Simulation summary

Task: estimate the LDA on r²SCAN+rVV10 geometries result for an unsupported (101) nanosheet comprising 8 cationic layers of orthorhombic Pbcn-Hf<sub>0.5</sub>Zr<sub>0.5</sub>O<sub>2</sub> (Miller indices referred to a 4.9 × 5.7 × 5.2 Å cell, alternating Hf and Zr planes, 3 H<sub>2</sub>O adsorbed per 41 Å² cell on each surface) (remark: not checked against measurements).
Answer: formation energy relative to monoclinic P21/c bulk and gas-phase H<sub>2</sub>O at 0 K 74.0 meV per cation and relative energy of the parent bulk polymorph, referenced to bulk monoclinic P21/c 194.4 meV per cation